Computed values

According to DFT-r2SCAN, the Pt-B pair (PtSi–BSi) in diamond cubic Si (space group Fd-3m, cubic) (Cs geometry, charge q = -1) has a minimum B-Si bond distance at the defect in the 64-site cell with one k-point of 2.002 Å and a net integrated spin magnetization of 0 μ_B.
According to RPBE//r²SCAN+rVV10, the reaction NH2(surface) + 1/2 F2(g) → F(surface) + 1/2 N2(g) + H2(g) on GaN(0001) with every outermost Ga singly capped (NH2:NH3 = 3:1), following NH2 → F ligand exchange at 5.7 nm⁻² (periodic surface cell, 1.05 nm² in area) (remark: not checked against measurements; the polar slab has an unscreened field) has a mean differential reaction energy over the range from zero to this coverage of -3.14 eV.
At the scalar-relativistic r²SCAN level, the La–Ir pair (neutral atoms, isolated) (lowest state found, classical two-body scattering using the repulsive portion of V(R), COM collision energy) (remark: not checked against measurements) shows a transport cross-section σ_tr at E = 100 eV of 5.35 Å², a transport cross-section σ_tr at E = 300 eV of 3.71 Å², a transport cross-section σ_tr at E = 1000 eV of 2.23 Å² and a transport cross-section σ_tr at E = 3000 eV of 1.27 Å².
According to r²SCAN on r²SCAN+rVV10 geometries, the reaction Si-O + H2 → Si-H + H-O of one molecule with one Si-O bond in porous organosilicate glass (SiCOH) with two methyl groups to three Si (modelled as Si27C18O45H54) (lowest found in a search over such bonds) (remark: the same calculation in r2SCAN+rVV10 missed its lab check on reaction energies; the glass is a bond-switching model) has an energy of the product minus that of the free molecule plus the empty glass of 0.94 eV.
At the TASK level, V_O–2H complex near the interface of a-SiO2 on a-InGaZnO4 (0.8 Å deep in a-InGaZnO4, measured from interface 1) (remark: one site in one model; shallow levels aren't counted; the passivant doesn't stay bonded at the defect; includes a wider rearrangement of the stack; its depth differs with its charge) shows a lowest-formation-energy charge state with the Fermi level at the valence band edge of amorphous InGaZnO4 of 4 e and an equilibrium defect charge in the n-type limit, E_F = E_C of amorphous InGaZnO4 of 2 e.
At the scalar-relativistic r²SCAN level, the Mg–Cr pair (neutral atoms, isolated) (lowest electronic state found, unrestricted calculation) shows a mean-square total spin ⟨S²⟩ at a distance of 0.15 Å of 2.03, a mean-square total spin ⟨S²⟩ at a distance of 0.2 Å of 2.02, a mean-square total spin ⟨S²⟩ at a distance of 0.25 Å of 2.01, a mean-square total spin ⟨S²⟩ at a distance of 0.3 Å of 2.01, a mean-square total spin ⟨S²⟩ at a distance of 0.35 Å of 2.01 and a mean-square total spin ⟨S²⟩ at a distance of 0.4 Å of 2.02.
According to r²SCAN+rVV10, AlCl3 adsorbed on the clean W(110) surface (coverage 0.88 × 10¹⁴ cm⁻², molecular state) (remark: this method missed its lab check; at best metastable, as a reacted form is lower in r2SCAN+rVV10) has an adsorption energy referenced to half a gas-phase Al2Cl6 molecule of -1.99 eV.
According to B2GP-PLYP-D3(BJ)//ωB97X-D3(BJ), gaseous Cr(CO)2 (name: dicarbonylchromium) has an IP_vert of 5.51 eV.
According to DFT-r2SCAN, the Cu interstitial (Cu_i) in O2Zr (space group Pca21, orthorhombic) (remark: the spin is unsure; a lower state may be missing) has a no. of unpaired electrons for defect charge +3 of 0.0, a no. of unpaired electrons for defect charge +2 of 1, a no. of unpaired electrons for defect charge +1 of 0.0, a no. of unpaired electrons for defect charge -1 of 0.0 and an on-site magnetic moment of Cu in the +2 charge state, integrated over the PAW sphere of 0.55 μ_B.
At the optB88-vdW//rev-vdW-DF2 level, the reaction SiI3CH3* → SiI2CH3* + I* on Si-terminated ZrSi2(021) (axes c < a < b) (remark: the same calculation in rev-vdW-DF2 missed its lab check) shows an E_TS − E_IS, with the adsorbed reactant as initial state of 0.12 eV and an E_TS − E(gas-phase reactant) of -0.75 eV.
At the ωB97X-D3(BJ) level, the Nb(CH3)3Cl2 + Si2H6 → NbH(CH3)2Cl2 + CH3SiH2SiH3 TS (ligand exchange, gas phase) (reaction path with spin multiplicity 1) shows an incipient Si–C bond distance of 2.27 Å and a Si–C Mayer bond order (forming bond) of 0.48.
According to optB88-vdW//r²SCAN+rVV10, the reaction N-H* + MoO2Cl2 → N-MoO2Cl* + HCl on AlN(0001) surface terminated by NH2 on three quarters of the top Al and by NH3 on the remaining quarter (1.00 nm² of surface per supercell) (remark: r2SCAN+rVV10 missed its lab check on barriers; a higher saddle may lie on the way; a lower path may exist; includes a surface proton's move; other bonds change too; the polar slab has an unscreened field; the saddle may be that of another motion) has an activation barrier from the adsorbed state of 0.65 eV.
According to PBEsol on HSE06 geometries, the vacancy-N pair (VGa–NO) in beta-Ga2O3 (space group C2/m, monoclinic) (charge +3, spin 1/2, on the Ga site with 4 O at a mean 1.84 Å and the O site with 3 Ga at a mean 1.91 Å, about Cs symmetry, nucleus: O with 1 N at 1.32 Å, 1.32 Å from the atom with the most spin) has an a_iso(¹⁷O) of -33.6 MHz, a ¹⁷O dipolar hyperfine coupling T (A∥ = a_iso + 2T) of -25.9 MHz, an e²qQ/h for ¹⁷O of -13.5 MHz and a Voronoi atomic spin population ρ of 0.145 electrons.
At the PBEsol + Boltzmann transport with a constant mean free path level, Hf4NiP (space group P4/mcc, tetragonal) (structure optimized with r2SCAN) (remark: not checked against measurements) shows a transverse orbital magnetoresistance ratio averaged over three axes for field times mean free path of 100 T nm of 4.5 %, a transverse orbital magnetoresistance ratio averaged over three axes for field times mean free path of 1000 T nm of 100 %, an orbital LMR at B × MFP = 100 T nm (mean of three axes) of 1.9 % and an orbital LMR at B × MFP = 1000 T nm (mean of three axes) of 30 %.
According to harmonic transition-state theory on r²SCAN+rVV10//rev-vdW-DF2, the splitting of RuH(PF3)3* into RuH(PF3)2* and PF3* on the RuAl(100) surface with aluminum as the outermost layer (remark: the same calculation in rev-vdW-DF2 missed its lab check on barriers; an adsorbate has partly split; only an estimate, as no saddle converged) has a common logarithm of the rate constant of the back reaction in s⁻¹ per site, at 300 °C and unit coverages of 0.9.
According to ωB97M-V//r²SCAN+rVV10, pivalic acid adsorbed on amorphous Si3N4 with 4.3×10¹⁴ cm⁻² NH2 and 4.3×10¹⁴ cm⁻² NH (1.16 nm² of surface per supercell) (remark: not checked against measurements; one patch of a glass that a learned potential made; the slab has a lower form) has a molecular adsorption energy (negative if bound) of -1.02 eV.
At the ωB97X-D3(BJ) level, gaseous TiCl3(OAc)⁻ (doublet, anion of: (acetato)trichlorotitanium) shows a ZPE correction of 1.501 eV.
At the DFT-HSE06 level, S on O's site in InGaZnO4 (space group P2/m) (Ga and Zn ordered in rows, charge +3, spin 1/2, on the O site with 3 In and 1 Zn at a mean 2.12 Å, about C1 symmetry, nucleus: In with 6 O at 2.13 to 2.23 Å, 3.42 Å from the atom with the most spin) (remark: this charge is never the stable one; the isotropic part lacks core polarization) shows a principal ¹¹⁵In hyperfine coupling constant of smallest magnitude of -54.4 MHz, an A(¹¹⁵In) principal value (second largest in magnitude) of -55.3 MHz and an A(¹¹⁵In) principal value (largest in magnitude) of -58.9 MHz.
According to harmonic transition-state theory on rev-vdW-DF2, splitting of chemisorbed SiF3CH3 into adsorbed SiF2CH3 and a fluorine adatom on Si-terminated Mo3Si(110) (remark: this method missed its lab check on barriers) has a log10 of the forward rate constant in s⁻¹ at 200 °C of 2.4, a log10 of the forward rate constant in s⁻¹ at 300 °C of 4.1, a log10 of the forward rate constant in s⁻¹ at 400 °C of 5.2, a common logarithm of the rate constant of the back reaction in s⁻¹ per site, at 300 °C and unit coverages of 3.8 and a log10 of the reactive sticking coefficient at 300 °C of -9.0.
According to DFT-r2SCAN, a Zr atom occupying a Mg lattice site (ZrMg) in B1 MgO (remark: the spin is unsure) has a no. of unpaired electrons for defect charge +2 of 0.0, a no. of unpaired electrons for defect charge +1 of 1, a no. of unpaired electrons for defect charge 0 of 2, an on-site magnetic moment of Zr in the +1 charge state, integrated over the PAW sphere of 0.69 μ_B and an on-site magnetic moment of Zr in the 0 charge state, integrated over the PAW sphere of 1.27 μ_B.
At the RPA on r²SCAN's orbitals level, a single extra K atom in B- and P-containing silicate glass (BPSG) with 3 B and 2 P per 14 Si (charge q = +1, average of all cells) (remark: not checked against measurements; the glass is a bond-switching model; from 1 of 2 cells) shows a change in the 10 Å migration barrier from the lowest site, relative to r2SCAN of 0.02 eV.
According to r²SCAN-D4/SMD//B3LYP-D4, the wet chemical oxidation of the Si-Si bond of Si(SiH3)(OH)F-SiH3 (Si cluster model) with aqueous H2O2 (reactants plus 3 explicit H2O, etchant conc. 1 M, multistep oxidative route) (remark: this method missed its lab check) has a relative Gibbs energy of the pre-reactive complex (25 °C, separated reactants as zero) of 15.6 kJ/mol, a ΔG of the adduct intermediate with respect to the separate reactants at 25 °C of 38.2 kJ/mol, a G(TS2) − G(separated reactants) for Si–O bond making, Si–Si and O–O bond breaking and H transfer at 25 °C of 35.5 kJ/mol and a G(product complex) − G(separated reactants) at 25 °C of -525.0 kJ/mol.
At the RPBE ΔSCF on r²SCAN+rVV10 geometries level, an O atom (bonded to 2 O) of intact adsorbed O3 on bare NiSi(010), in the setting Pnma, whose b is the shortest axis (coverage 0.89 per nm²) (remark: not checked against measurements; the thin slab distorts; the surface is metastable, as it has a lower form; at best metastable, as a reacted form is lower) shows a core-level O 1s binding-energy shift (relative to O bonded to 2 O in gaseous O3, after adding the adsorbate-free surface's work function) of -9.90 eV.
At the rev-vdW-DF2 level, untwisted double-layer MoSe2 with staggered AbA BcB stacking order (compressive normal stress of 4 GPa across the layers, letters run bottom to top, capital letters denote anions) (remark: not checked against measurements) shows an electrostatic potential difference (vacuum above minus vacuum below) of -97.8 mV, an in-plane rigid-layer mode frequency of 27.8 cm-1, an ω_LBM (rigid layers) of 47.7 cm-1, a VB splitting at K (top two bands) of 112 meV and an atom-averaged electrostatic potential of the upper layer minus that of the lower layer of -92.7 mV.